| Crystal | Functional | Remark | Result |
|---|---|---|---|
| amorphous 46.1ZrO₂-41.6HfO₂-12.4La₂O₃ (mol%) | r²SCAN+rVV10 | a learned potential made the glass; this method failed its lab check; its conductivities tend to be low | Allen-Feldman thermal conductivity (600 K) 0.948 W/(m K) |
| amorphous C95Si5 at 2.289 g/cm³ | r²SCAN+rVV10 | a learned potential made the glass; this method failed its lab check; its conductivities tend to be low | Allen-Feldman thermal conductivity (100 K) 0.449 W/(m K); Allen-Feldman thermal conductivity (150 K) 0.790 W/(m K); Allen-Feldman thermal conductivity (200 K) 1.11 W/(m K); Allen-Feldman thermal conductivity (250 K) 1.40 W/(m K); Allen-Feldman thermal conductivity (400 K) 2.00 W/(m K); Allen-Feldman thermal conductivity (500 K) 2.25 W/(m K) |
| a-Si₀.₇₉Al₀.₂₁O₁.₅₄₈N₀.₂₃₁ | r²SCAN+rVV10 | a learned potential made the glass; the cells have voids; this method failed its lab check; its conductivities tend to be low | Allen-Feldman thermal conductivity (100 K) 0.436 W/(m K); Allen-Feldman thermal conductivity (150 K) 0.637 W/(m K); Allen-Feldman thermal conductivity (200 K) 0.782 W/(m K); Allen-Feldman thermal conductivity (250 K) 0.889 W/(m K); Allen-Feldman thermal conductivity (400 K) 1.08 W/(m K); Allen-Feldman thermal conductivity (500 K) 1.15 W/(m K) |
| amorphous 19Ta₂O₅-36.9ZrO₂-29.8HfO₂-14.3SiO₂ (mol%) | r²SCAN+rVV10 | a learned potential made the glass; this method failed its lab check; its conductivities tend to be low | Allen-Feldman thermal conductivity (100 K) 0.369 W/(m K); Allen-Feldman thermal conductivity (150 K) 0.502 W/(m K); Allen-Feldman thermal conductivity (200 K) 0.601 W/(m K); Allen-Feldman thermal conductivity (250 K) 0.673 W/(m K); Allen-Feldman thermal conductivity (400 K) 0.795 W/(m K); Allen-Feldman thermal conductivity (500 K) 0.835 W/(m K) |
| amorphous 48.8Al₂O₃-37.4SiO₂-13.8Ta₂O₅ (mol%) | r²SCAN+rVV10 | a learned potential made the glass; this method failed its lab check; its conductivities tend to be low | Allen-Feldman thermal conductivity (600 K) 1.14 W/(m K) |
| a-As₂₀Se₈₀ | r²SCAN+rVV10 | a learned potential made the glass; this method failed its lab check; its conductivities tend to be low | Allen-Feldman thermal conductivity (600 K) 0.140 W/(m K) |
| an amorphous solid of 38.7% Si3N4, 61.3% AlN by moles | r²SCAN+rVV10 | a learned potential made the glass; this method failed its lab check; its conductivities tend to be low | Allen-Feldman thermal conductivity (600 K) 1.84 W/(m K) |
| amorphous Sb60Te40 | r²SCAN+rVV10 | a learned potential made the glass; this method failed its lab check; its conductivities tend to be low | Allen-Feldman thermal conductivity (100 K) 0.157 W/(m K); Allen-Feldman thermal conductivity (150 K) 0.163 W/(m K); Allen-Feldman thermal conductivity (200 K) 0.165 W/(m K); Allen-Feldman thermal conductivity (250 K) 0.166 W/(m K); Allen-Feldman thermal conductivity (400 K) 0.168 W/(m K); Allen-Feldman thermal conductivity (500 K) 0.168 W/(m K) |
| amorphous 68.1In₂O₃-31.9ZnO (mol%) | r²SCAN+rVV10 | a learned potential made the glass; this method failed its lab check; its conductivities tend to be low | Allen-Feldman thermal conductivity (600 K) 0.916 W/(m K) |
| amorphous Zn80Ge20 oxide | r²SCAN+rVV10 | a learned potential made the glass; this method failed its lab check; its conductivities tend to be low | Allen-Feldman thermal conductivity (600 K) 0.770 W/(m K) |
| a-Si₃₀B₁₅N₄₀H₁₅ (2.541 g/cm3) | r²SCAN+rVV10 | a learned potential made the glass; this method failed its lab check; its conductivities tend to be low | Allen-Feldman thermal conductivity (600 K) 1.32 W/(m K) |
| a-Sb₅₈Se₄₂ | r²SCAN+rVV10 | a learned potential made the glass; this method failed its lab check; its conductivities tend to be low | Allen-Feldman thermal conductivity (600 K) 0.176 W/(m K) |
| a-Si₂₄C₇₀H₆ (2.014 g/cm3) | r²SCAN+rVV10 | a learned potential made the glass; this method failed its lab check; its conductivities tend to be low | Allen-Feldman thermal conductivity (600 K) 1.15 W/(m K) |
| a-As₂₈Ge₈Te₄₀Se₂₄ | r²SCAN+rVV10 | a learned potential made the glass; this method failed its lab check; its conductivities tend to be low | Allen-Feldman thermal conductivity (100 K) 0.121 W/(m K); Allen-Feldman thermal conductivity (150 K) 0.125 W/(m K); Allen-Feldman thermal conductivity (200 K) 0.127 W/(m K); Allen-Feldman thermal conductivity (250 K) 0.128 W/(m K); Allen-Feldman thermal conductivity (400 K) 0.129 W/(m K); Allen-Feldman thermal conductivity (500 K) 0.130 W/(m K) |
| amorphous 74.4SiO₂-11.1La₂O₃-14.4ZrO₂ (mol%) | r²SCAN+rVV10 | a learned potential made the glass; this method failed its lab check; its conductivities tend to be low | Allen-Feldman thermal conductivity (100 K) 0.363 W/(m K); Allen-Feldman thermal conductivity (150 K) 0.486 W/(m K); Allen-Feldman thermal conductivity (200 K) 0.571 W/(m K); Allen-Feldman thermal conductivity (250 K) 0.633 W/(m K); Allen-Feldman thermal conductivity (400 K) 0.745 W/(m K); Allen-Feldman thermal conductivity (500 K) 0.786 W/(m K) |
| amorphous Ge21S65Te14 | r²SCAN+rVV10 | a learned potential made the glass; this method failed its lab check; its conductivities tend to be low | Allen-Feldman thermal conductivity (600 K) 0.164 W/(m K) |